Simulation summary

r²SCAN run on monoclinic (P21/c) ZrO2 with Ba on 9.38% of the cation sites and compensating vacancies on 4.69% of the O sites, stress-free, one quasi-random Zr29Ba3O61 cell (remark: not checked against measurements) finished: mean optical permittivity = 4.74
r²SCAN run on tetragonal (P42/nmc) Hf0.5Zr0.5O2:Sc with Sc at a cation-site fraction of 18.8% and compensating V_O at an O-site fraction of 4.69%, zero pressure, one Hf13Zr13Sc6O61 SQS (remark: not checked against measurements; the tetragonal cell is distorted, and is tetragonal only on average; nearer to cubic than to tetragonal) finished: mean optical permittivity = 4.81
r²SCAN run on tetragonal (P42/nmc) HfO2:Mg with Mg at a cation-site fraction of 3.12% and compensating V_O at an O-site fraction of 1.56%, in-plane lattice fixed to the polar phase's (001) plane at +1% biaxial strain, most stable orientation of this phase, one Hf31MgO63 special quasirandom structure (remark: not checked against measurements; the tetragonal cell is distorted, and is tetragonal only on average) finished: mean optical permittivity = 4.61
r²SCAN run on polar orthorhombic (Pca2_1) HfO2, La on 6.25% of cation sites, Gd on 6.25% of cation sites, compensating O vacancies on 3.12% of O sites, zero pressure, one Hf28La2Gd2O62 SQS (remark: not checked against measurements) finished: mean optical permittivity = 4.62
r2SCAN+rVV10 run on Zr-doped tetragonal HfO2 (P42/nmc) with 50% of the cation sites substituted, zero pressure, one Hf16Zr16O64 SQS (remark: not checked against measurements) finished: mean optical permittivity = 4.94
r2SCAN+rVV10 run on monoclinic (P21/c) Hf0.5Zr0.5O2 with Y on 6.25% of the cation sites, Gd on 6.25% of the cation sites and compensating vacancies on 3.12% of the O sites, stress-free, one quasi-random Hf14Zr14Y2Gd2O62 cell (remark: not checked against measurements) finished: mean optical permittivity = 4.60
r2SCAN+rVV10 run on cation-codoped polar orthorhombic Hf0.5Zr0.5O2 containing La (6.25% of cation sites) and Ta (6.25% of cation sites), zero pressure, one Hf14Zr14La2Ta2O64 SQS (remark: not checked against measurements) finished: mean optical permittivity = 4.93
r2SCAN+rVV10 run on Si-doped tetragonal Hf0.5Zr0.5O2 (P42/nmc) with 6.25% of the cation sites substituted, in-plane lattice fixed to the polar phase's (001) plane at +2% biaxial strain, most stable orientation of this phase, one Hf15Zr15Si2O64 special quasirandom structure (remark: not checked against measurements; the tetragonal cell is distorted, and is tetragonal only on average) finished: mean optical permittivity = 4.71